Computed values

At the r²SCAN level, Pd3As in I-4, tetragonal shows a shear modulus of 24 GPa and a Young's modulus of 69 GPa.
According to r²SCAN, Sr3ReN4 in Fmm2, orthorhombic has a spin polarisation of the current, negative for the minority spin of 0.00 %, a lowest plasma frequency of any direction of 2.16 eV, a highest plasma frequency of any direction of 3.15 eV, a resistivity times mean free path of 25.1 10⁻¹⁶ Ω m², a resistivity times mean free path, along the best axis of 18.3 10⁻¹⁶ Ω m² and a resistivity times mean free path, along the worst axis of 31.2 10⁻¹⁶ Ω m².
According to r2SCAN, with independent particles, ScRuB4 in Cmmm, orthorhombic has a film's extinction coefficient k at 365 nm of 2.40 and a film's refractive index n at 365 nm of 2.94.
According to Meep, on r2SCAN with the gap of HSE06, diamond (C) has a wire grid's extinction ratio at 193 nm of -0.1 dB and a wire grid's transmittance at 193 nm of 95 %.
At the r2SCAN+rVV10, for the best-conducting or the mean polarisation level, Ba2ZnIn7 in P-4m2, tetragonal (remark: above a zero of ε1 at 1.32 eV that is too damped to count) shows an energy of the lowest plasmon for the best-conducting or the mean polarisation of 10.62 eV.
At the r²SCAN level, Gd3YO6(21-34) in R-3, rhombohedral shows a surface energy of 1.2 J/m2.
According to G0W0@r2SCAN, CaAu4Al2 in I4/mmm, tetragonal has a lifetime of electrons at 2 eV by G0W0 of 11.7 fs, an inelastic mean free path of electrons at 2 eV by G0W0 of 9.0 nm, an inelastic mean free path of electrons at 5 eV by G0W0 of 1.5 nm, a lifetime of holes at 2 eV by G0W0 of 10.2 fs and an inelastic mean free path of holes at 2 eV by G0W0 of 8.5 nm.
At the r²SCAN level, Ba3Sc2O6 in I4/mmm, tetragonal shows a lattice thermal conductivity in its best direction at 300 K by the Boltzmann equation in r2SCAN of 5.03 W/(m K).
According to r2SCAN, static, by perturbation theory, ZrNbO4F in Cc has a powder-averaged static d of 5.762 pm/V and a largest static d for like polarisations of 12.58 pm/V.
According to r²SCAN, Ca2AuN in Cmcm, orthorhombic has a shear modulus of 34 GPa and a Young's modulus of 86 GPa.
At the r²SCAN level, Ti2AsTe2 in R-3m, rhombohedral shows a volume of 24 Å³/atom.
According to r²SCAN, LaHg2Bi in P4/mmm, tetragonal has an energy of formation of -0.6 eV/atom.
According to r²SCAN, Ta3Mo in Immm, orthorhombic has an energy of formation of -0.1 eV/atom.
According to PBEsol, Ta2Fe3Ge in R-3m, rhombohedral has a phonon-limited resistivity at 300 K along the best direction of 107.56 μΩ cm, a size of the mean spin polarisation of a current that phonons alone scatter of 0.00 % and a largest spin polarisation along any direction of a current that phonons alone scatter of 0.00 %.
At the anisotropic Eliashberg theory in PBEsol level, RhHgTl3 in C2/m, monoclinic shows a superconducting temperature by anisotropic Eliashberg theory of 1.2 K.
At the HSE06 level, corundum-type Mg4Ta2O9 in P-3c1, trigonal shows a theoretical band gap of 6.0 eV.
According to r²SCAN, ScTiN2 in P4/mmm, tetragonal has a volume of 10 Å³/atom.
According to HSE06, AgHg2GaSe4 in I-42m, tetragonal has a theoretical least direct gap of 0.55 eV, a theoretical band gap with spin-orbit coupling of 0.46 eV, a density of 6.81 g/cm³ and an energy above competing phases of 2 meV/atom.
At the r²SCAN level, cubic perovskite BaNbO3 in Pm-3m, cubic shows a spin polarisation of the current, negative for the minority spin of 0.00 %, a lowest plasma frequency of any direction of 4.69 eV, a highest plasma frequency of any direction of 4.69 eV, a resistivity times mean free path of 15.2 10⁻¹⁶ Ω m², a resistivity times mean free path, along the best axis of 15.2 10⁻¹⁶ Ω m² and a resistivity times mean free path, along the worst axis of 15.2 10⁻¹⁶ Ω m².
According to r²SCAN, Zr3Sn7O20 in Cmmm, orthorhombic has an energy of formation of -2.4 eV/atom.
At the r²SCAN level, MgZrN2 in R-3m shows a density of 5.20 g/cm³, an energy above competing phases of 11 meV/atom and a cohesive energy of 5.84 eV/atom.
At the an independent-particle absorption spectrum (r2SCAN, shifted to G0W0's gap) level, PbSb2O6-type CaSb2O6 (gap: G0W0, wavelength: 589, thickness: 500) shows a theoretical height of the onset of absorption above the band gap of 0.36 eV, a refractive index at 589 nm of 1.78 and a birefringence at 589 nm of 0.061.
At the QSGW level, Zn2Al2S5 in P2_1, monoclinic shows a theoretical band gap of 5.4 eV.
According to r²SCAN, CrRuP in Pnma has a volume of 13 Å³/atom.